Computed values

unsupported 6-cation-layer HfO$_{2}$ (100) slab cleaved from the monoclinic P21/c phase, bare 1×2 slab / one-shot HSE06 on r²SCAN+rVV10 orbitals and geometries (remark: not checked against measurements; the k-mesh can miss a band edge) / IP (average of both sides): 8.30 eV / average electron affinity (EA) of the top and bottom surfaces: 2.92 eV / calculated band gap E$_{g}$ (counting any surface states): 5.38 eV
unsupported 8-cation-layer ZrO$_{2}$ (-111) slab cleaved from the monoclinic P21/c phase, in-plane lattice constants optimized, areas taken before relaxation, unpassivated / one-shot HSE06 on r²SCAN+rVV10 orbitals and geometries (remark: this method missed its lab check; the k-mesh can miss a band edge) / ionisation energy from the bulk band edge (mean of both faces): 7.89 eV
unsupported 5-cation-layer Hf$_{0.5}$Zr$_{0.5}$O$_{2}$ (-111) slab cleaved from the monoclinic P21/c phase, Hf planes alternating with Zr planes, H$_{2}$O coverage: 5 per 44 Å² cell on each face / one-shot HSE06 on r²SCAN+rVV10 orbitals and geometries (remark: not checked against measurements; some molecules are loosely bound and turn easily; sensitive to the arrangement of H; the k-mesh can miss a band edge) / ionisation energy on the higher-vacuum-level side: 6.67 eV / IP (surface with the lower vacuum level): 6.58 eV / electron affinity (EA) at the higher-vacuum-level face: 1.15 eV / electron affinity χ at the face with the lower vacuum level: 1.06 eV / calculated band gap E$_{g}$ (counting any surface states): 5.52 eV